{"compound": "Nb2SeO6", "space_group": "C2", "method": "r2SCAN+rVV10", "formation energy per atom [eV per atom]": -2.38}
{"compound": "AgSbSe2", "space_group": "R-3m", "method": "r2SCAN+D4", "magnetic moment [μ_B/atom]": 0.00}
{"compound": "Al(N3)3", "space_group": "Pm-3m", "method": "derived from G0W0@HSE06", "Eg(G0W0) − Eg(HSE06) [eV]": 2.51}
{"compound": "GaFe3Mn2", "space_group": "P-3m1", "method": "r²SCAN", "volumetric mass density [g/cm³]": 7.88, "signed distance to the hull of all other phases (positive above) [meV atom⁻¹]": 175, "cohesive energy per atom [eV per atom]": 3.81, "electronic DOS g(EF) [per eV per atom]": 0.75}